Q: What does DFT-PBEsol give for In2CS (I-42d) (+4.5% uniaxial strain along [110])?
A: The reciprocal of the direction-averaged inverse hole effective mass is 0.147 mₑ, the optical transition energy (median) is 4.211 eV, the energy relative to the unstrained structure is 11.60 meV per atom and the uniaxial stress (tension positive) is 4.006 GPa.

Task: estimate the r2SCAN+D3(BJ) result for dimorphite (As4S3) (Pnma, #62) (-0.5% biaxial strain in the (001) plane).
Answer: reciprocal of the direction-averaged inverse hole effective mass 2.279 mₑ

Task: estimate the rev-vdW-DF2 result for RuBi4Cl2 (I4/m) (remark: doubtful).
Answer: reciprocal of the direction-averaged inverse hole effective mass 2.263 mₑ

Task: estimate the DFT-r2SCAN result for HfAg2Se3 (C2/m, #12) (at 1 GPa).
Answer: reciprocal of the direction-averaged inverse hole effective mass 0.791 mₑ

Q: What does DFT-r2SCAN give for Pb2ZnPtO6 (R3, #146) (remark: doubtful: the gap is so narrow that the bands may be inverted)?
A: The reciprocal of the direction-averaged inverse hole effective mass is 1.571 mₑ.

Task: estimate the TM result for alpha-GeSe (Pnma) (+0.75% uniaxial strain along [010]) (remark: doubtful).
Answer: reciprocal of the direction-averaged inverse hole effective mass 1.369 mₑ

Q: What does DFT-PBEsol give for Li5K7Sb4O16 (P2, #3) (remark: doubtful)?
A: The reciprocal of the direction-averaged inverse hole effective mass is 4.726 mₑ.

Task: estimate the rev-vdW-DF2 result for HBr phase III (-1.2% biaxial strain in the (001) plane).
Answer: reciprocal of the direction-averaged inverse hole effective mass 1.135 mₑ, energy relative to the unstrained structure 0.336 meV per atom and average in-plane normal stress (+ tensile, − compressive) -0.137 GPa

Task: estimate the GFN1-xTB (tight binding) result for 3R-MoSe2 (R3m) (-2% uniaxial strain along [0001]) (remark: doubtful: it relaxed to a cell whose proportions differ from the given one's by over 8%).
Answer: reciprocal of the direction-averaged inverse hole effective mass 0.823 mₑ, energy relative to the unstrained structure 1.775 meV per atom and uniaxial stress (tension positive) -1.509 GPa
Measurements on MoSe2 (phase not stated) find a hole mass of 0.67 m_e (monolayer, spin-resolved, lighter of two spin-split valence bands).

Task: estimate the r2SCAN+D3(BJ)-ATM result for C6H4BrNO (P21/c) (at 6 GPa) (remark: doubtful).
Answer: reciprocal of the direction-averaged inverse hole effective mass 8.957 mₑ

Task: estimate the DFT-PBEsol result for CdSnO2 (P2_1/m, #11).
Answer: reciprocal of the direction-averaged inverse hole effective mass 0.851 mₑ

Q: What does LAK give for ordered MgSe0.125Te0.875 (Pmm2, #25)?
A: The reciprocal of the direction-averaged inverse hole effective mass is 0.499 mₑ.

Q: What does rev-vdW-DF2 give for CF5NS2 (P-1, #2) (+2% biaxial strain in the (100) plane, other dimensions held) (remark: doubtful)?
A: The reciprocal of the direction-averaged inverse hole effective mass is 6.598 mₑ.

Q: What does MS0 give for C12H8N2O4 (P-1) (at 2 GPa) (remark: doubtful)?
A: The reciprocal of the direction-averaged inverse hole effective mass is 4.288 mₑ.

Task: estimate the DFT-PBEsol result for MgZn3O4 (Pmc21).
Answer: reciprocal of the direction-averaged inverse hole effective mass 0.736 mₑ

Q: What does rVV10 give for C8H20Cl4Se2Sn (P2_1/c, #14) (at 0.5 GPa)?
A: The reciprocal of the direction-averaged inverse hole effective mass is 2.613 mₑ.

Task: estimate the GLLB-SC result for AgCN (R3m, #160) (+0.5% biaxial strain in the (11-20) plane).
Answer: reciprocal of the direction-averaged inverse hole effective mass 1.785 mₑ

Task: estimate the DFT-PBEsol result for Al2ScLaO6 (Imm2, #44) (+1.6% biaxial strain in the (001) plane, other dimensions held).
Answer: reciprocal of the direction-averaged inverse hole effective mass 1.143 mₑ, energy relative to the unstrained structure 6.554 meV per atom and average in-plane normal stress (+ tensile, − compressive) 6.636 GPa

Task: estimate the WC result for AlScIn2O6 (C2/m, #12).
Answer: reciprocal of the direction-averaged inverse hole effective mass 1.289 mₑ

Q: What does SCAN give for Ga6PAs5 (R3)?
A: The reciprocal of the direction-averaged inverse hole effective mass is 0.145 mₑ.

Task: estimate the HSE06+D3(BJ) result for H3Se2 (P1, #1) (remark: doubtful).
Answer: reciprocal of the direction-averaged inverse hole effective mass 1.998 mₑ

Task: estimate the MS2 result for MgTlSbBr6 (P-31c, #163).
Answer: reciprocal of the direction-averaged inverse hole effective mass 1.242 mₑ

Task: estimate the DFT-r2SCAN result for CdMgRb2F6 (Fm-3m, #225) (-1% biaxial strain in the (001) plane) (remark: doubtful: two programs disagree under PBEsol).
Answer: reciprocal of the direction-averaged inverse hole effective mass 7.344 mₑ

Task: estimate the rVV10 result for C7H6P2 (P2_1, #4) (remark: doubtful: the cell isn't fully relaxed).
Answer: reciprocal of the direction-averaged inverse hole effective mass 3.217 mₑ

Q: What does rSCAN give for AlGaBP3 (Imm2, #44) (on the lattice of InAlBP3)?
A: The reciprocal of the direction-averaged inverse hole effective mass is 0.274 mₑ.

Task: estimate the rVV10 result for C9H5N (P-1) (+0.75% biaxial strain in the (001) plane).
Answer: reciprocal of the direction-averaged inverse hole effective mass 2.655 mₑ, energy relative to the unstrained structure 0.070 meV per atom and average in-plane normal stress (+ tensile, − compressive) 0.142 GPa

Task: estimate the DFT-PBEsol result for BaAg2SiO3Se (Cmm2) (-1% biaxial strain in the (100) plane) (remark: doubtful).
Answer: reciprocal of the direction-averaged inverse hole effective mass 1.334 mₑ

Task: estimate the r2SCAN+D3(BJ)+SOC result for C3F3BrN2S3 (P21/m) (remark: doubtful).
Answer: reciprocal of the direction-averaged inverse hole effective mass 2.562 mₑ

Task: estimate the DFT-r2SCAN result for LiBiSi2O6 (R3).
Answer: reciprocal of the direction-averaged inverse hole effective mass 1.246 mₑ

Task: estimate the DFT-HSE06 result for GdBa2SbO6 (Fm-3m, #225) (remark: doubtful).
Answer: reciprocal of the direction-averaged inverse hole effective mass 1.471 mₑ

Q: What does DFT-r2SCAN give for BiK2SbO4 (C2, #5)?
A: The reciprocal of the direction-averaged inverse hole effective mass is 1.593 mₑ.

Task: estimate the DFT-PBEsol result for inverse spinel TiMg2O4 (Imma, #74) (+3% biaxial strain in the (001) plane, other dimensions held) (remark: doubtful).
Answer: reciprocal of the direction-averaged inverse hole effective mass 2.667 mₑ